Simulation summary

According to DFT (PBEsol), intermetallic Hf2Zn3 in Cmcm, #63 has a compression modulus of 121 GPa.
According to PET-OMat-S (machine-learned potential), Zr2Ti3C4N in Immm, #71 has a compression modulus of 236 GPa.
At the DFT (PBEsol) level, BeAg2SiSe4 in I-4, #82 shows a compression modulus of 66 GPa.
At the DFT (PBEsol) level, intermetallic Ti2Nb3Ru5 in C2/m, #12 shows a compression modulus of 247 GPa.
According to PET-OMAD-S (machine-learned potential), intermetallic TaPt8 in I4/mmm, #139 has a compression modulus of 264 GPa.
At the Stillinger-Weber (force field) level, Cd3Hg2S3Se2 in C2 shows a compression modulus of 60 GPa.
At the PET-OMat-S (machine-learned potential) level, nickel gallium oxide (NiGaO3) in R-3, #148 shows a compression modulus of 157 GPa.
According to SevenNet-l3i5 (machine-learned potential), intermetallic V2MnPd6 in C2/m, #12 has a compression modulus of 134 GPa.